DFT results

formula  symmetry  case  method  remark  result
an isolated pair of neutral Ca and Sb atoms  -  lowest electronic state found, relative to the separate atoms  scalar-relativistic r2SCAN  not checked against measurements  V(r = 0.25 Å) 10499.3 eV; V(r = 0.3 Å) 6884.4 eV; V(r = 0.35 Å) 4642.4 eV; V(r = 0.4 Å) 3261.2 eV; V(r = 0.45 Å) 2370.2 eV; V(r = 0.5 Å) 1774.9 eV
5-layer stack of MoS2 in AbA BcB CbC AcA CbC stacking  -  sites lettered from the bottom, anions in capitals  r2SCAN+rVV10  not checked against measurements  CBM at K vs. vacuum (top surface) -4.443 eV; contribution of layer 1 from the bottom to the conduction band minimum 0.00 %; contribution of layer 2 from the bottom to the conduction band minimum 0.00 %; contribution of layer 3 from the bottom to the conduction band minimum 0.00 %; contribution of layer 4 from the bottom to the conduction band minimum 100 %; contribution of layer 5 from the bottom to the conduction band minimum 0.00 %
zinc-blende GaAs  F-43m  vacancy of As next to interstitial H, in its lowest form at each charge  DD-r2SCAN  -  defect relaxation volume for q = 0 -9.5 Å³; minimum dE_f/dε over defect orientations for biaxial tensile strain in the (001) plane, charge state 0 -7 meV/%; biaxial strain coefficient of the defect formation energy ((001) plane, tensile positive), highest value over all orientations, charge state 0 165 meV/%; rate of change of the formation energy with uniaxial-stress tensile strain along [110], q = 0, lowest value over orientations -24 meV/%; strain sensitivity of the defect formation energy under [110] uniaxial tensile stress, signed maximum over orientations (q = 0) 141 meV/%
reaction AlH3(N(CH3)3)* → AlH2(N(CH3)3)* + H* on Al-terminated θ-CuAl2(001) precovered with 21.9 Cu per nm²  -  1.46 nm² cell  harmonic transition-state theory on optB88-vdW//rev-vdW-DF2  the same calculation in rev-vdW-DF2 missed its lab check on clean surfaces' barriers; the layer has a lower arrangement that the search missed; the barrier may be far too high, as the path may not begin at the reactant's lowest pose; the surface itself rearranges; counts from the reactant's rearranged layer; the top may be too high, as its layer is in a higher form than the reactant's; the layer is metastable; may be too fast, as any rise to the separated fragments isn't counted  log10 of the fraction of gas-phase collisions with the surface that lead to reaction at 300 °C 0.0
gas-phase SnF2 fragmenting into SnF and atomic fluorine  -  -  r2SCAN-D4//ωB97X-D3(BJ)  not checked against measurements  ΔE_diss(0 K) 5.26 eV
cubic Sc2O3  Ia-3  interstitial Na  DD-RSH-CAM  a lower state may be missing; the carriers may be the host's own; this method missed its lab check on levels  ZPL energy for hole capture by the 0 charge state 6.10 eV; Franck-Condon shift dFC for capture of a hole by a center of charge 0 1.23 eV; average phonon energy for hole capture in charge state 0 63 meV; lower bound on the HR factor for hole capture at charge 0 19.7; classical barrier for nonradiative hole capture in charge state 0 4.80 eV; Eem (radiative h⁺ capture, initial charge 0) 4.86 eV
gas-phase dissociation Ta(allyl)Cl4⁻ → Ta(allyl)Cl3⁻ + Cl  -  -  ωB97M-V//ωB97X-D3(BJ)  not checked against measurements  dissociation energy D_0 3.63 eV
single Ga impurity atom in a borosilicate glass of composition four B to 15 Si  -  charge +2, Fermi level at mid-gap, mean over cells' lowest sites  HSE06 on r2SCAN geometries  not checked against measurements; the glass is a bond-switching model  E_sol vs. isolated Ga atom 1.36 eV